With a search for surface states (r²SCAN+rVV10), we obtain for Mg12Sb3AsN4 [P4/mmm] (face: (1 1 0)) a calculated part of the energy gap Eg taken up by surface states of 1.38 eV.
With a search for surface states (r²SCAN), we obtain for ordered Mg0.8Cd0.2O [R-3m] a calculated part of the energy gap Eg taken up by surface states of 0.39 eV, a calculated band gap narrowing due to occupied surface states of 0.00 eV and a calculated band gap narrowing due to unoccupied surface states of 0.39 eV.